At the r2SCAN meta-GGA level, AgZnAl₄ [No. 12] shows a volume-normalized absorption cross section of a small nanosphere in water (400–700 nm) of 5.6 μm²/μm³ and a volume-normalized absorption cross section of a small nanosphere in water (700–1350 nm) of 1.7 μm²/μm³.

According to r2SCAN meta-GGA, RhSn [No. 194] has a volume-normalized absorption cross section of a small nanosphere in water (400–700 nm) of 22 μm²/μm³ and a volume-normalized absorption cross section of a small nanosphere in water (700–1350 nm) of 5.3 μm²/μm³.

According to r2SCAN meta-GGA, MgIrIn [No. 47] has a volume-normalized absorption cross section of a small nanosphere in water (400–700 nm) of 27 μm²/μm³ and a volume-normalized absorption cross section of a small nanosphere in water (700–1350 nm) of 14 μm²/μm³.

According to r2SCAN meta-GGA, PdAg₂Au₆ [No. 12] has a volume-normalized absorption cross section of a small nanosphere in water (400–700 nm) of 27 μm²/μm³ and a volume-normalized absorption cross section of a small nanosphere in water (700–1350 nm) of 4.1 μm²/μm³.